Task: estimate the r2SCAN+DMFT at 600 K with a fixed double counting, paramagnetic result for Ti11CrAl6N6 (P31m, trigonal) (double counting: fixed, bands: r2scan, kelvin: 600).
Answer: DMFT bandgap Eg in the PM phase 0.0 eV, DMFT mass enhancement 1.28, Sommerfeld coefficient γ per formula unit from DMFT 35.5 mJ/(mol K²), largest screened local moment along one axis from paramagnetic DMFT 0.84 Bohr magnetons and maximum root-mean-square z component of the instantaneous local moment in DMFT 2.21 Bohr magnetons

Task: estimate the r2SCAN+rVV10 result for Cu2MnV3S8 (R3m, rhombohedral).
Answer: calculated E_gap 0.00 eV